Calculated properties

With DFT-r2SCAN, we obtain for Ag2IrLa3 [Cmmm, no. 65] a mean ε2 over 800–2500 nm (interband only, no Drude term) of 31.

With DFT-r2SCAN, we obtain for SnCoLa4Sb [Cmcm, no. 63] a mean ε2 over 800–2500 nm (interband only, no Drude term) of 22.

Calculations on AlRhSc [Pnma, no. 62] with DFT-r2SCAN yield a mean ε2 over 800–2500 nm (interband only, no Drude term) of 41.

Calculations on Ga2AgNi2 [P4/mbm, no. 127] with DFT-r2SCAN yield a mean ε2 over 800–2500 nm (interband only, no Drude term) of 22.

With DFT-r2SCAN, we obtain for Sn4MoTi [I4/mcm, no. 140] a mean ε2 over 800–2500 nm (interband only, no Drude term) of 37.

Calculations on Nb4CaO6 [P4/mmm, no. 123] with DFT-r2SCAN yield a mean ε2 over 800–2500 nm (interband only, no Drude term) of 8.1.

Calculations on Ga3RuZr3 [C2/m, no. 12] with DFT-r2SCAN yield a mean ε2 over 800–2500 nm (interband only, no Drude term) of 35.

With DFT-r2SCAN, we obtain for V4AlSnC2 [P-6m2] a mean ε2 over 800–2500 nm (interband only, no Drude term) of 33.

Calculations on ZnTi3N [P6_3/mmc, no. 194] with DFT-r2SCAN yield a mean ε2 over 800–2500 nm (interband only, no Drude term) of 28.

With DFT-r2SCAN, we obtain for NiScGe [Pnma, no. 62] a mean ε2 over 800–2500 nm (interband only, no Drude term) of 21.

With DFT-r2SCAN, we obtain for InPdZr2 [P4/mmm, no. 123] a mean ε2 over 800–2500 nm (interband only, no Drude term) of 35.

Calculations on Bi2NiLa4 [I4/mmm, no. 139] with r2SCAN+rVV10 yield a mean ε2 over 800–2500 nm (interband only, no Drude term) of 22.

Calculations on IrTi3S6 [R-3, no. 148] with DFT-r2SCAN yield a mean ε2 over 800–2500 nm (interband only, no Drude term) of 25.

Calculations on Ir3Mn [I4/mmm, no. 139] with DFT-r2SCAN yield a mean ε2 over 800–2500 nm (interband only, no Drude term) of 66.

Calculations on CaCu2Sb2 [I4/mmm] with DFT-r2SCAN yield a mean ε2 over 800–2500 nm (interband only, no Drude term) of 20.

With r2SCAN+rVV10, we obtain for Y5Ge2Bi2 [Cmce, no. 64] a mean ε2 over 800–2500 nm (interband only, no Drude term) of 17.

Calculations on BaNbAs [P4/nmm] with r2SCAN+rVV10 yield a mean ε2 over 800–2500 nm (interband only, no Drude term) of 13.

With DFT-r2SCAN, we obtain for Sn4RuNiCa2 [Amm2, no. 38] a mean ε2 over 800–2500 nm (interband only, no Drude term) of 30.

Calculations on nickel diphosphide [Pnnm, no. 58] with DFT-r2SCAN yield a mean ε2 over 800–2500 nm (interband only, no Drude term) of 11.

Calculations on Y3La5S8 [R-3m, no. 166] with DFT-r2SCAN yield a mean ε2 over 800–2500 nm (interband only, no Drude term) of 5.5.

With DFT-r2SCAN, we obtain for Ti5RhIr4 [P4/mmm] a mean ε2 over 800–2500 nm (interband only, no Drude term) of 15.

With DFT-r2SCAN, we obtain for CuIr3 [R-3m, no. 166] a mean ε2 over 800–2500 nm (interband only, no Drude term) of 82.

With DFT-r2SCAN, we obtain for Sn4PtCo [P4/mmm, no. 123] a mean ε2 over 800–2500 nm (interband only, no Drude term) of 25.

With DFT-r2SCAN, we obtain for Pt4Sr2As3 [I-4m2, no. 119] a mean ε2 over 800–2500 nm (interband only, no Drude term) of 21.

With DFT-r2SCAN, we obtain for SrCaLa2Ir [P4/mmm] a mean ε2 over 800–2500 nm (interband only, no Drude term) of 27.

With DFT-r2SCAN, we obtain for MoZn2Al [P4/mmm] a mean ε2 over 800–2500 nm (interband only, no Drude term) of 21.

With DFT-r2SCAN, we obtain for GaMoMn2 [P4/mmm, no. 123] a mean ε2 over 800–2500 nm (interband only, no Drude term) of 27.

With DFT-r2SCAN, we obtain for Cd4CuNiLa2 [Amm2, no. 38] a mean ε2 over 800–2500 nm (interband only, no Drude term) of 31.

Calculations on Ir2SrB2 [Fddd, no. 70] with DFT-r2SCAN yield a mean ε2 over 800–2500 nm (interband only, no Drude term) of 22.

With DFT-r2SCAN, we obtain for Ru2CaBaGe2 [P4mm, no. 99] a mean ε2 over 800–2500 nm (interband only, no Drude term) of 22.

With DFT-r2SCAN, we obtain for Ba2Pt6AlP [R-3m] a mean ε2 over 800–2500 nm (interband only, no Drude term) of 31.

Calculations on Mn2CeSi2 [I4/mmm, no. 139] with DFT-r2SCAN yield a mean ε2 over 800–2500 nm (interband only, no Drude term) of 21.